Computed values

Crystal; Space group; Method; Result
monoclinic Sr3Ag3Zn; #12; r2SCAN meta-GGA; "number of 4d electrons per silver atom in filled states 9.9; mean energy of the filled silver 4d states measured from the Fermi level -5.06 eV; number of 3d electrons per zinc atom in filled states 10; mean energy of the filled zinc 3d states measured from the Fermi level -7.50 eV"
NaTlGaBr3; P21/m; r²SCAN+rVV10; "number of 4p electrons per bromine atom in filled states 5.4; centre of gravity of the occupied Br 4p states with respect to the top of the valence band -3.03 eV"
tetragonal Rh2NiSb; #139; r2SCAN meta-GGA; "number of 4d electrons per rhodium atom in filled states 8.5; mean energy of the filled rhodium 4d states measured from the Fermi level -2.82 eV; number of 3d electrons per nickel atom in filled states 8.8; mean energy of the filled nickel 3d states measured from the Fermi level -1.83 eV; number of 5s electrons per antimony atom in filled states 1.5; mean energy of the filled antimony 5s states measured from the Fermi level -11.07 eV"
tetragonal GdCoSi3; #107; r2SCAN meta-GGA; "number of 5d electrons per gadolinium atom in filled states 2.4; mean energy of the filled gadolinium 5d states measured from the Fermi level -3.62 eV; number of 4f electrons per gadolinium atom in filled states 7.1; mean energy of the filled gadolinium 4f states measured from the Fermi level -5.20 eV; number of 3d electrons per cobalt atom in filled states 8.1; mean energy of the filled cobalt 3d states measured from the Fermi level -2.32 eV"
AgNiCo3O8; C2/m; r²SCAN+U; "number of 4d electrons per silver atom in filled states 9.5; centre of gravity of the occupied Ag 4d states with respect to the top of the valence band -2.94 eV; number of 3d electrons per nickel atom in filled states 8.1; centre of gravity of the occupied Ni 3d states with respect to the top of the valence band -3.61 eV; number of 3d electrons per cobalt atom in filled states 7.0; centre of gravity of the occupied Co 3d states with respect to the top of the valence band -3.55 eV"
trigonal IrTlPbH6; #156; r2SCAN meta-GGA; "number of 6s electrons per lead atom in filled states 1.9; centre of gravity of the occupied Pb 6s states with respect to the top of the valence band -6.39 eV; number of 6p electrons per lead atom in filled states 1.6; centre of gravity of the occupied Pb 6p states with respect to the top of the valence band -2.95 eV; number of 1s electrons per hydrogen atom in filled states 1.1; centre of gravity of the occupied H 1s states with respect to the top of the valence band -3.21 eV"
orthorhombic Sc2PtAuGa4; #38; r2SCAN meta-GGA; "number of 4s electrons per gallium atom in filled states 1.1; mean energy of the filled gallium 4s states measured from the Fermi level -7.28 eV; number of 4p electrons per gallium atom in filled states 2.4; mean energy of the filled gallium 4p states measured from the Fermi level -3.72 eV"
monoclinic Mg5Zn; #8; r2SCAN meta-GGA; "number of 3d electrons per zinc atom in filled states 10; mean energy of the filled zinc 3d states measured from the Fermi level -7.52 eV"
orthorhombic Ba3Pt4As4; #71; r2SCAN meta-GGA; "number of 4p electrons per arsenic atom in filled states 3.9; mean energy of the filled arsenic 4p states measured from the Fermi level -3.34 eV"
tetragonal RuRh3Ga4; #123; r2SCAN meta-GGA; "number of 4d electrons per ruthenium atom in filled states 7.6; mean energy of the filled ruthenium 4d states measured from the Fermi level -2.39 eV; number of 4d electrons per rhodium atom in filled states 8.4; mean energy of the filled rhodium 4d states measured from the Fermi level -2.94 eV; number of 4s electrons per gallium atom in filled states 1.0; mean energy of the filled gallium 4s states measured from the Fermi level -7.99 eV"
monoclinic TaVP4; #8; r2SCAN meta-GGA; "number of 5d electrons per tantalum atom in filled states 4.1; mean energy of the filled tantalum 5d states measured from the Fermi level -3.34 eV; number of 3d electrons per vanadium atom in filled states 4.0; mean energy of the filled vanadium 3d states measured from the Fermi level -2.24 eV; number of 3p electrons per phosphorus atom in filled states 3.5; mean energy of the filled phosphorus 3p states measured from the Fermi level -3.83 eV"
C6H20I4N2O2Pb; P21/c; r²SCAN+rVV10; "number of 2p electrons per nitrogen atom in filled states 3.7; centre of gravity of the occupied N 2p states with respect to the top of the valence band -8.40 eV; number of 1s electrons per hydrogen atom in filled states 0.6; centre of gravity of the occupied H 1s states with respect to the top of the valence band -6.21 eV; number of 6s electrons per lead atom in filled states 2.0; centre of gravity of the occupied Pb 6s states with respect to the top of the valence band -7.08 eV"
tetragonal Y2Pd4InSn3; #115; r2SCAN meta-GGA; "number of 4d electrons per yttrium atom in filled states 1.9; mean energy of the filled yttrium 4d states measured from the Fermi level -2.05 eV; number of 4d electrons per palladium atom in filled states 9.3; mean energy of the filled palladium 4d states measured from the Fermi level -3.41 eV; number of 5s electrons per indium atom in filled states 1.1; mean energy of the filled indium 5s states measured from the Fermi level -6.10 eV"
monoclinic La6Ru2Au; #12; r2SCAN meta-GGA; "number of 5d electrons per gold atom in filled states 9.6; mean energy of the filled gold 5d states measured from the Fermi level -4.75 eV"
orthorhombic Ce2PaS6; #71; r2SCAN meta-GGA; "number of 5d electrons per cerium atom in filled states 1.9; number of 4f electrons per cerium atom in filled states 1.1; mean energy of the filled cerium 4f states measured from the Fermi level -0.93 eV; number of 6d electrons per protactinium atom in filled states 2.6; number of 5f electrons per protactinium atom in filled states 1.7; mean energy of the filled protactinium 5f states measured from the Fermi level -2.14 eV"
La4FeSn8; Pmm2; r2SCAN meta-GGA; "number of 5d electrons per lanthanum atom in filled states 2.2; mean energy of the filled lanthanum 5d states measured from the Fermi level -1.97 eV; number of 4f electrons per lanthanum atom in filled states 0.1; mean energy of the filled lanthanum 4f states measured from the Fermi level -1.34 eV; number of 3d electrons per iron atom in filled states 6.7; mean energy of the filled iron 3d states measured from the Fermi level -2.77 eV"